First-principles data

Formula & System & Method & Remark & Lattice contribution to thermal conductivity at 300 K including boundary scattering with L$_b$ = 20 nm [W/(m K)] & Lattice contribution to thermal conductivity at 300 K including boundary scattering with L$_b$ = 100 nm [W/(m K)] & Lattice contribution to thermal conductivity at 300 K including boundary scattering with L$_b$ = 1000 nm [W/(m K)] \\
\hline
monoclinic Ga$_2$O$_3$ & Cu$_{i}$, charge +1, no free-carrier scattering, 1e20 defects/cm³, averaged over directions & PBEsol (partly with r²SCAN force constants) + T-matrix and Boltzmann transport & the same calculation in r2SCAN missed its lab check on dopants that give free carriers; the defect's scattering is probably a little low & 5.11 & 7.91 & 11.7 \\
4H-SiC & B$_{C}$, 4H polytype, quasi-cubic (k) C site, neutral, 1 unpaired electron, 1e20 defects/cm³, averaged over directions & r²SCAN + T-matrix and Boltzmann transport & this method missed its lab check; leaves out scattering by the defect's spin or reorientation; rough, as its electronic state depends on the k-points; the force constants are rough & 25.9 & 57.1 & 107 \\